Computed values

formula	symmetry	system	theory	remark	result
Ba2ZnO3	C2/c	Zn-site vacancy	r²SCAN with HSE06 band edges	further charges may be stable	(+/−) thermodynamic transition level above the valence band edge 0.94 eV; (+/−) thermodynamic transition level below the conduction band edge 3.47 eV; (−/2−) thermodynamic transition level above the valence band edge 1.18 eV; (−/2−) thermodynamic transition level below the conduction band edge 3.23 eV
BiSnSbO6	P-31c	antisite Sn on the Sb sublattice	HSE06	further charges may be stable	(0/−) thermodynamic transition level above the valence band edge 0.02 eV; (0/−) thermodynamic transition level below the conduction band edge 3.43 eV
Mg3Nb2O8	Cmce	interstitial H	DD-RSH-CAM	-	(+/0) thermodynamic transition level above the valence band edge 5.80 eV; (+/0) thermodynamic transition level below the conduction band edge 2.15 eV; (0/−) thermodynamic transition level above the valence band edge 5.90 eV; (0/−) thermodynamic transition level below the conduction band edge 2.05 eV
Zn2Sn2AsP3	C2	C on P's site, site 2b at 0 0.78 0.5	r²SCAN with HSE06 band edges	-	(0/−) thermodynamic transition level above the valence band edge 0.02 eV; (0/−) thermodynamic transition level below the conduction band edge 1.37 eV